Computed values

InSbTe$_2$ in R$\bar{3}$m by HSE => computed bandgap 0.0 eV
Mn$_2$Sn in P$\bar{6}$2m, ferromagnetic (0001) planes stacked antiferromagnetically by r²SCAN => net magnetic moment μ 0.0 μ_B/atom [measured: Mn2Sn (P63/mmc): saturation moment per atom 0.9 μB]